Calculated properties

| Compound | Space group | System | Functional | Result |
|---|---|---|---|---|
| stibnite (antimony sulfide) | - | - | AMSET (on r2SCAN's bands) | μ_e in the photodiode 30.7 cm2/V·s; μ_h (photodiode) 10.7 cm2/V·s |
| Al₂GaP₃ | Cc, No. 9 | - | r2SCAN+rVV10 | mean atomic volume 20.4 Å^3/atom |
| Bi3AsSe2 | C2/c | - | r2SCAN+rVV10 | ω_p,mid/ω_p,max (principal values) 0.73; solar absorptance α_s (flat surface) 26 %; visible light transmission (VLT) at 200 nm film thickness 0.00 %; −ε_1/ε_2 at 555 nm 0.77; R at 555 nm 75 %; polarization contrast in reflectance at 555 nm 7 points |
| BaGe (barium monogermanide) | Cmcm, No. 63 | - | r2SCAN, from the optical spectrum | ħω_p (Drude) 1.84 eV |
| ScB₃O₆ | C2, No. 5 | - | DFT-r2SCAN | magnetic moment per atom 0.00 μ_B/atom |
| Sr₃Ge₂As₄ | P2₁/c, No. 14 | - | r2SCAN+rVV10 | B_0 49 GPa |
| CaTe3O8 | C2/c | - | DFT-r2SCAN | r2SCAN-BTE κ_l ∥ a at room temperature 3.73 W/(m·K); b-axis κ_l at room temperature obtained by solving the BTE with the r²SCAN functional 2.67 W/(m·K); κ_L along c at room temperature (r2SCAN-BTE) 5.38 W/(m·K); thermal-conductivity-weighted median phonon mean free path at room temperature from r2SCAN BTE calculations 31.8 nm; average lattice thermal conductivity κ_L at room temperature without isotope scattering (Boltzmann transport equation, r2SCAN) 4.10 W/(m·K); 4-phonon to total scattering rate ratio for heat-carrying modes (phonon BTE, r2SCAN, 300 K) 4.9 % |
| spinel magnesium scandium sulfide | - | - | DFT-r2SCAN | ε_s 13.9 |
| Nb₃ScC₄ | Pm3̄m, No. 221 | - | G0W0 from r2SCAN | G0W0 electron lifetime at 2 eV 7.9 fs; inelastic mean free path of electrons at 2 eV from one-shot GW 4.4 nm; inelastic mean free path of electrons at 5 eV from one-shot GW 1.2 nm; τ_h at 2 eV (G₀W₀) 14.0 fs; hole λ_inel (2 eV, G₀W₀) 8.6 nm |
| TmFeO₃ (thulium orthoferrite) | Pnma, No. 62 | - | DFT-HSE06 | highest Γ-point phonon frequency without LO–TO splitting (HSE06) 671 1/cm; HSE06 integrated intensity of the strongest infrared band 940 km/mol per formula unit; volume-normalised total infrared band strength at the HSE06 level 89.73 km/mol per Å³; HSE06 intensity of the strongest IR band as a share of the total IR intensity 19 %; HSE06 frequency of the most intense IR mode 318 1/cm |
| MgCdGe2P4 | I-4 | temperature: 300, mass of: Mg, mass: 112.4 | Boltzmann equation in the hybrid HSE06, with Mg's mass set to 112.4 | off-diagonal share of the phonon thermal conductivity at room temperature in an HSE06 BTE calculation with the mass of one atomic species changed 0.42 %; relative contribution of four-phonon processes to the scattering of heat-carrying modes at room temperature, from the HSE06 Boltzmann transport equation with the atomic mass of one element modified 9.3 %; Λ_50% of κ_L accumulation (300 K, BTE, HSE06, one element's mass changed) 354.2 nm; a-axis lattice thermal conductivity at room temperature (BTE, HSE06, atomic mass of one element modified) 16.69 W/(m·K); BTE-calculated LTC along the b axis at room temperature using the HSE06 hybrid functional with one element assigned a different mass 16.69 W/(m·K); c-axis lattice thermal conductivity κ_l at room temperature from Boltzmann transport with the HSE06 hybrid functional and a modified mass for one element 16.32 W/(m·K) |
| SnGa₄O₈ | C2/m, No. 12 | - | ensemble Monte Carlo (on r2SCAN's valleys corrected by HSE06) | electron v_avg from x = 0 to 50 nm under an applied field of 20 kV/cm 0.41 10⁷ cm/s; drift velocity of electrons in an electric field of 20 kV/cm 0.462 10⁷ cm/s |